First-principles data

YbMnSb2 [P4/nmm, no. 129], neutral manganese-site vacancy, 32-atom cell | HSE06 hybrid DFT (remark: 4f levels left out) | calculated HOMO-LUMO gap: 0.000 eV
(100) HfZrCoSi2 surface [I-4m2, no. 119], 3.8 Å film | MS0 (remark: doubtful: it includes the strain energy of another functional's geometry) | γ_surf: 1.62 J/m^2
B2 NiAl [Pm-3m], Cu substituting for Al, 1 in 16 | r2SCAN+rVV10 | N(E) within ~0.4 eV of EF: 0.458 states/eV per atom
MgRu6As4 [P-6m2, no. 187], substitutional platinum impurity at the ruthenium site (4-fold site), 1 in 18 | HSE06 hybrid DFT | N(E) within ~0.4 eV of EF: 0.349 states/eV per atom
BiSbS2I2 [Pmn21, no. 31], isolated sheet, 1 layer | rev-vdW-DF2 | formation enthalpy: -0.50 eV/atom
Nb8AsP7 [Amm2], S substituting for P (site 4 of 5), 1 in 14 | r2SCAN+rVV10 | energy of substitution: -0.46 eV
LaAg5 [P6/mmm, no. 191], substitutional platinum impurity at the silver site (6-fold site), 1 in 30 | SevenNet-l3i5 (machine-learned potential) | energy of substitution: -1.21 eV
Au12Ag3Ga [P4/mmm], neutral Au vacancy (site 5 of 5), 32-atom cell, from the pure elements | OFR2 (remark: doubtful: it includes the strain energy of another functional's geometry) | E_form: 0.38 eV
HgZn3S4 [R3m, no. 160], neutral zinc-site vacancy (site 6 of 6), 48-atom cell | DFT-LDA | calculated widest band gap in the vicinity of the Fermi level: 0.547 eV | calculated HOMO-LUMO gap: 0.000 eV
wurtzite cadmium monosulfide [P63mc, no. 186], substitutional iron impurity at the cadmium site, 1 in 18 | r2SCAN+rVV10 | net spin magnetic moment per cell: 4 μB | maximum local spin moment: 3.445 μB
NbS [P-3m1], Zr substituting for Nb, 1 in 18 | HSE06 hybrid DFT | N(E) within ~0.4 eV of EF: 0.485 states/eV per atom
Y2Pd2In, slab model of the (100) surface, about 8 Å thick, with Cu for the outermost Pd | GGA-PBEsol | N(E) within ~0.2 eV of EF: 0.765 states/eV per atom
K4Ta3NbO12 [Im-3m, no. 229], neutral oxygen interstitial, 40-atom cell, from the pure elements | DFT-LDA (remark: doubtful: it includes the strain energy of another functional's geometry) | E_form: 1.18 eV
(010) TiCoAl4 surface [Amm2, no. 38], 7.8 Å film | r2SCAN meta-GGA | average distance from each atom to its closest neighbor: 2.498 Å | slab thickness d between the centres of the outermost atoms: 6.303 Å | min. internuclear distance: 2.328 Å
NaAlSe2 [I4/mcm, no. 140] | HSE06 hybrid DFT | calculated bandgap: 3.22 eV
Ti2Pd3 [C2/m, no. 12], substitutional silver impurity at the titanium site, 1 in 12 | GGA-PBEsol | energy of substitution: 0.96 eV
BaSrUCoO6 [F-43m, no. 216] | GGA-PBEsol | Hill-averaged shear modulus GH: 49.25 GPa | Hill-averaged Young's modulus: 131.7 GPa | Γ-point frequency of the computational cell's topmost phonon branch: 700.4 cm⁻¹ | Poisson's ratio (Voigt–Reuss–Hill average): 0.337 | aggregate compressional wave velocity VP: 5.188 km s⁻¹ | speed of sound (shear waves, polycrystal): 2.573 km s⁻¹
D022 tantalum trialuminide, substitutional lanthanum impurity at the tantalum site, 1 in 9 | GGA-PBEsol | energy of substitution: 1.78 eV
In2Ga4As5Sb [C2], neutral As vacancy (site 2 of 3), 24-atom cell, from the pure elements | optB88-vdW (remark: doubtful: it includes the strain energy of another functional's geometry) | E_form: 1.97 eV
Ca2Pt2Cd, slab model of the (010) surface, about 9 Å thick, with Pd for the outermost Pt | HSE06 hybrid DFT | N(E) within ~0.2 eV of EF: 0.285 states/eV per atom
(100) SrCo2Ga2 surface [I4/mmm, no. 139], 4.1 Å film | HSE06 hybrid DFT | work function φ: 3.19 eV
CaPd2GeP [Fmm2, no. 42] | MACE-MPA-0 (machine-learned potential) | atomic volume: 18.0 Å³/atom
Zr2Ti3NbN6 [Pmm2, no. 25], neutral nitrogen-site vacancy (site 4 of 6), 48-atom cell, from the pure elements | HSE06 hybrid DFT (remark: doubtful: it includes the strain energy of another functional's geometry) | E_form: 2.44 eV
(110) Ca3LaGe2 surface [Pmc21, no. 26], 8.5 Å film | r2SCAN+D3(BJ)-ATM (remark: doubtful: it includes the strain energy of another functional's geometry) | γ_surf: 1.00 J/m^2
CaAg2Si2 [I4/mmm, no. 139], neutral oxygen at an interstitial site, 25-atom cell | r2SCAN meta-GGA | largest displacement magnitude among host-lattice atoms: 0.206 Å
Ba2SnBiO6 [Fm-3m] | HSE06 hybrid DFT | N(E) within ~0.4 eV of EF: 0.088 states/eV per atom
AgCu2SnSe4 [I-42m, no. 121], substitutional indium impurity at the tin site, 1 in 4 | r2SCAN meta-GGA | a: 5.781 Å | cell parameter along the c axis: 11.42 Å | average distance from the dopant site to its 4 nearest neighbors: 2.599 Å | per-atom volume change ΔV/V0: -0.130 %
PdAu12Ag3 [P4/mmm], neutral Pd interstitial, 32-atom cell, from the pure elements | r2SCAN meta-GGA | E_form: 3.30 eV
BaAg4As2 [P42/mnm], S substituting for As, 1 in 8 | r2SCAN meta-GGA | a: 8.302 Å | cell parameter along the c axis: 4.370 Å | average distance from the dopant site to its 6 nearest neighbors: 2.847 Å | per-atom volume change ΔV/V0: -0.128 %
GaAlNAs [Cm], neutral Al-on-Ga antisite (next to 3 N), 36-atom cell | HSE06 hybrid DFT | N(E) within ~0.4 eV of EF: 0.035 states/eV per atom
(001) YIrSn surface [Pnma, no. 62], 11.9 Å film | GGA-PBEsol | γ_surf: 1.51 J/m^2
CaCu3O4 [Pm-3n] | r2SCAN+rVV10 | N(E) within ~0.4 eV of EF: 0.391 states/eV per atom